## orthorhombic SrAl<sub>2</sub>Se<sub>4</sub> (Cccm), aluminum-site germanium, substitution level 1/16
PBEsol+D3(BJ) results
net spin moment of the cell: 0.998 μB
largest spin moment on one atom: 0.187 μB

## CrWCo10 (Cm)
GGA-PBEsol results
remark: doubtful: it relaxed to a cell whose proportions differ from the given one's by over 8%
energy of formation: 0.04 eV per atom